Mn(HPO3)(HPO4) in P1 by r2SCAN+U => volume 10.9 Å³ per atom
CeRh in Pm-3m by DFT (PBE) => volume 21.2 Å³ per atom
Mn2Ni2Be in P4/mmm by r2SCAN+rVV10 => volume 10.9 Å³ per atom
Ca2YGe2Si2 in P42/nmc by DFT (r2SCAN) => volume 22.2 Å³ per atom